Calculated properties

## Au2InLu2 (P4/mbm, tetragonal), (111) top surface, current along [10-1], single crystal with fully diffuse surfaces
RPBE + a Boltzmann size-effect model results
remark: not checked against measurements; its bulk resistivity comes from a calculation that missed its lab check; the phonons aren't converged; the lattice has imaginary phonons at 295 K in one or more functionals
thin-film resistivity at 295 K (5 nm thick): 76.2 μΩ cm
thin-film resistivity at 295 K (10 nm thick): 62.1 μΩ cm
thin-film resistivity at 295 K (20 nm thick): 55.3 μΩ cm

## WNi4 (I4/m), (110) top surface, current in that plane and perpendicular to [001], single crystal with fully diffuse surfaces
r²SCAN + a Boltzmann size-effect model results
remark: not checked against measurements; its bulk resistivity comes from a calculation that missed its lab check
thin-film resistivity at 295 K (5 nm thick): 47.0 μΩ cm
thin-film resistivity at 295 K (10 nm thick): 39.8 μΩ cm
thin-film resistivity at 295 K (20 nm thick): 36.1 μΩ cm